Simulation summary

Li2TiO3 (space group Cmmm), lattice parameters set to Li2ZrO3 values by SevenNet-0+D3(BJ) (machine-learned potential) => lowest zone-center optical phonon frequency (negative if imaginary) -381.8 1/cm
ordered Sr2PCl0.5Br0.5 (space group P2/m) by DFT (PBEsol) => calculated bandgap energy 1.35 eV
Cs2KMoBrF5 (space group I4mm), -1.5% (001) biaxial strain by GAM => largest local spin magnetic moment μ_spin 2.630 Bohr magnetons, energy relative to the unstrained structure 1.196 meV atom⁻¹, mean in-plane stress σ∥ (positive = tensile) -0.448 GPa
Al6PAs5 (space group P3m1) by PET-MAD-S 1.6+D3(BJ) (machine-learned potential) => V/N 22.2 Å³ per atom
In4NPAs2 (space group R3m), +1% uniaxial strain along [1-100] by SevenNet-0 (machine-learned potential) (remark: without LO-TO splitting) => highest optical phonon frequency at Γ 460 1/cm
B2NP (space group Pmn21), at 12 GPa by TASK => calculated bandgap energy 0.40 eV
Li2InGaS4 (space group I-4) by DFT (PBEsol) => V/N 21.0 Å³ per atom
Ni2CuSn (space group P63/mmc) by LAK => heat of formation 0.12 eV atom⁻¹
LaPdGe2Si (space group I4mm), -2% (100) biaxial strain by DFT-LDA => V/N 18.5 Å³ per atom
LiHfIrGe (space group F-43m) by DFT-LDA (remark: without LO-TO splitting) => highest optical phonon frequency at Γ 398 1/cm
Ga7As6P (space group I-4m2) by PET-MAD-S 1.6+D3(BJ) (machine-learned potential) (remark: without LO-TO splitting) => highest optical phonon frequency at Γ 355 1/cm
Sc2AsSe (space group P4/mmm) by r2SCAN meta-GGA => elastic constant C13 29.57 GPa, elastic constant C33 216.9 GPa, elastic constant C44 46.55 GPa, isotropic Poisson ratio (VRH) 0.229, longitudinal acoustic velocity (polycrystalline average) 5.892 km s⁻¹, polycrystalline transverse sound velocity 3.494 km s⁻¹
Li4CuNI2 (space group Immm) by r2SCAN meta-GGA => conduction-band effective mass 0.42 m0
Al3P2As (space group I-4m2), +2% (001) biaxial strain by PBEsol on HSE06 bands + SOC => isotropic average of the electron mobility at T = 300 K 594.6 cm² V⁻¹ s⁻¹, μn (∥ strain plane, avg., 300 K) 748.5 cm² V⁻¹ s⁻¹, μe at 300 K (⊥ strained plane) 286.9 cm² V⁻¹ s⁻¹, hole mobility at 300 K averaged over x, y and z 251.2 cm² V⁻¹ s⁻¹, mean mobility of holes parallel to the strained plane at 300 K 218.5 cm² V⁻¹ s⁻¹, hole mobility μh normal to the plane of strain at 300 K 316.5 cm² V⁻¹ s⁻¹
WInO4 (space group P21/c), -3.6% uniaxial strain along [100] by r2SCAN meta-GGA => a-axis lattice constant 5.508 angstrom, unit-cell edge length b 4.867 angstrom, lattice constant c 5.646 angstrom, ρ 8.426 g/cm3, mean NN distance 1.964 angstrom, shortest O nearest-neighbour distance 1.914 angstrom
BaSrZnB2O6 (space group Cm) by r2SCAN meta-GGA => εs 13.5